Task: estimate the r²SCAN result for the Zr3NbC2N2(11-20) surface (space group R-3m, #166) (film 4.8 angstroms in thickness).
Answer: work function Φ 3.06 eV

Q: What does WC give for the SrLa5Ag6(010) surface (space group Cmmm, #65) (film 8.0 angstroms in thickness)?
A: The work function Φ is 2.39 eV.

Q: What does PBEsol give for the SrScHfPt2(100) surface (space group I-4m2, #119) (film 6.8 angstroms in thickness)?
A: The work function Φ is 3.54 eV.

Q: What does LDA give for the Ir3Si2(11-20) surface (space group P-3m1, #164) (film 7.9 angstroms in thickness)?
A: The work function Φ is 5.18 eV.

Q: What does PBEsol give for the RhPtCu2(11-20) surface (space group R3m, #160) (film 6.6 angstroms in thickness)?
A: The work function Φ is 4.78 eV.

Q: What does PBEsol give for Sn_{Bi} in a sheet of MgBi2Te4 (1/8 substitution) (remark: doubtful)?
A: The work function Φ is 5.02 eV.

Task: estimate the HSE06 result for the ZrCoC(10-10) surface (space group P-62m, #189) (film 5.1 angstroms in thickness) (remark: doubtful: the cells may be in different spin or electronic states, so their differences needn't come from the stated change).
Answer: work function Φ 3.14 eV

Task: estimate the r²SCAN+rVV10 result for the SrCuMnTe3(010) surface (space group P21/m, #11) (film 6.2 angstroms in thickness).
Answer: work function Φ 4.16 eV

Task: estimate the LDA result for the BaSi2(10-11) surface (space group P6/mmm, #191) (film 17.3 angstroms in thickness).
Answer: work function Φ 3.29 eV

Task: estimate the vdW-DF-C09 result for the (10-10) surface of Mg5Y (space group R32) (9.6 Å film).
Answer: work function Φ 2.68 eV

Q: What does r²SCAN give for a (110)-oriented slab of AuBi (with a thickness of about 10 Å)?
A: The work function Φ is 4.55 eV.

Task: estimate the r²SCAN result for the (101) surface of PdAgSn4 (space group P4/mmm) (3.8 Å film).
Answer: work function Φ 4.36 eV

Task: estimate the r²SCAN result for the (001) surface of Ti2NbAl9 (space group Immm) (5.7 Å film).
Answer: work function Φ 4.42 eV

Task: estimate the SG4 result for the NiBi4(100) surface (space group P4/nbm, #125) (film 6.5 angstroms in thickness).
Answer: work function Φ 3.77 eV

Task: estimate the LDA result for the CoCuSn4(11-20) surface (space group R-3m, #166) (film 4.4 angstroms in thickness).
Answer: work function Φ 4.55 eV

Task: estimate the SOGGA result for a (110)-oriented slab of Ti5Ru3 (~9 Å thick, outermost Ru replaced by Ni).
Answer: work function Φ 4.00 eV

Task: estimate the PBEsol result for the (100) surface of CePdAl3 (space group I4mm) (10.6 Å film).
Answer: work function Φ 4.11 eV

Task: estimate the PBEsol result for the Zn2InSb2(11-20) surface (space group P-3m1, #164) (film 8.6 angstroms in thickness).
Answer: work function Φ 4.65 eV

Q: What does vdW-DF2 give for the Ir2CoPt(11-20) surface (space group R3m, #160) (film 8.1 angstroms in thickness)?
A: The work function Φ is 4.70 eV.

Q: What does PBEsol give for the (100) surface of YAu2Al2 (space group I4/mmm) (4.1 Å film)?
A: The work function Φ is 4.52 eV.

Task: estimate the MS-PBEl result for the Y8ZnAl2(100) surface (space group C2/m, #12) (film 8.8 angstroms in thickness).
Answer: work function Φ 3.12 eV

Task: estimate the PBEsol result for the Y3Rh2Au3(10-10) surface (space group P-62m, #189) (film 18.5 angstroms in thickness).
Answer: work function Φ 3.47 eV

Task: estimate the r²SCAN result for the MgInBi(110) surface (space group F-43m, #216) (film 7.4 angstroms in thickness).
Answer: work function Φ 4.01 eV

Task: estimate the r²SCAN+D3(BJ) result for a sheet of HfNb2Te6 (space group C2/m) (1 layer).
Answer: work function Φ 4.86 eV

Task: estimate the rev-vdW-DF2 result for a (101)-oriented slab of Pt4Au (around 10 Å thick, {531} surface in the parent cubic setting, substitutional Pd on the outermost Pt sites).
Answer: work function Φ 5.15 eV

Task: estimate the PBEsol result for the SrPdSi(001) surface (space group P213, #198) (film 13.0 angstroms in thickness).
Answer: work function Φ 3.33 eV

Q: What does r²SCAN+rVV10 give for the TiTe(010) surface (space group Pnma, #62) (film 11.0 angstroms in thickness)?
A: The work function Φ is 4.09 eV.

Task: estimate the HISS result for the Mo2AlC(11-20) surface (space group R3m, #160) (film 9.0 angstroms in thickness).
Answer: work function Φ 3.81 eV

Q: What does r²SCAN+SOC give for the RuPt(10-11) surface (space group R-3m, #166) (film 9.3 angstroms in thickness)?
A: The work function Φ is 5.29 eV.

Task: estimate the r²SCAN result for a (11-20)-oriented slab of VGaO2 (about 8 Å thick, orientation given in the ordered crystal's axes, with indium in place of the outermost gallium) (remark: doubtful: the cells may be in different spin or electronic states, so their differences needn't come from the stated change).
Answer: work function Φ 3.93 eV

Task: estimate the PBEsol result for the (110) surface of YScRhPt (space group P4mm) (4.7 Å film).
Answer: work function Φ 3.42 eV

Q: What does optPBE-vdW give for the Ta5Nb4Pd(110) surface (space group P4/mmm, #123) (film 9.3 angstroms in thickness)?
A: The work function Φ is 4.74 eV.